First-principles data

Compound	System	Functional	Remark	¹⁷O quadrupole coupling constant (C_Q) [MHz]	Asymmetry ηQ of the quadrupole coupling tensor
a-InGaZnO₄ obtained at a quenching rate of 270 K ps⁻¹	O atom (bonded to 2 In and 1 Ga; to 3 In and 1 Ga without the defect; 2.78 Å from the defect) at interstitial H (charge +1; as a hydroxyl; nearest metals Ga at 2.4 Å, Ga at 2.6 Å, In at 2.7 Å, In at 2.8 Å and Ga at 2.9 Å)	r2SCAN	such values missed their lab check; a learned potential made the glass	3.12	0.19